{"formula": "Hf(CH3NCH2) adsorbed on Hf/N-terminated HfN(100)", "xc": "rev-vdW-DF2", "remark": "the program warned about an electronic state", "closest Hf(ads)–N(surf) contact [Å]": 2.10, "shortest hafnium-hafnium bond from adsorbate to surface [Å]": 3.00, "closest C(ads)–Hf(surf) contact [Å]": 2.64, "closest N(ads)–Hf(surf) contact [Å]": 2.27, "adsorbate Hf–C bond length [Å]": 2.28, "max. C-H bond length (adsorbate) [Å]": 1.12}
{"formula": "HfBr4 adsorbed on amorphous Si3N4 with 4.3 NH2 and 4.3 NH per nm²", "case": "coverage 0.86 per nm², intact", "xc": "r2SCAN+rVV10", "remark": "one small patch, and a learned potential made the glass; the surface is metastable, as it has a lower form; at best metastable, as a reacted form is lower in r2SCAN+rVV10", "shortest bond length between an Hf atom of the adsorbate and an N atom of the surface [Å]": 2.32, "shortest H-bond distance r(H···Br), surface N-H donor [Å]": 2.51, "largest change in d(Br–Hf) from the free to the adsorbed molecule [Å]": 0.169}